DFT results

W(110)-(2×1) with 0.5 ML of O in threefold hollow sites, surface W atom (bonded to O and 10 W, and to O of the adsorbate; 1.2 Å below the adsorbate-free surface's top heavy atom) beside the adsorbed product of the step H2O → OH* + H* (H2O dissociates at a bond to H), areal coverage of 0.88 per square nanometer by RPBE ΔSCF on r2SCAN+rVV10 geometries (remark: its lab check passed, but had no case like this; the product may have lower forms) => W 4f7/2 binding energy (referenced to the Fermi level, calibrated to one measured line) 31.71 eV, XPS chemical shift of W 4f7/2 from the substrate component 0.31 eV
pristine monoclinic ZrO₂(1̄11), W atom (bonded to 6 C) of intact adsorbed W(CO)6, areal coverage of 0.75 per square nanometer by PBEsol ΔSCF on r2SCAN+rVV10 geometries (remark: its lab check passed, but had no case like this; its calibration, in a metal, may not carry over; less sure for a transition metal in a compound) => EB(W 4f7/2) (adsorbate-free surface E_vac = 0, calibrated to one experimental line) 36.29 eV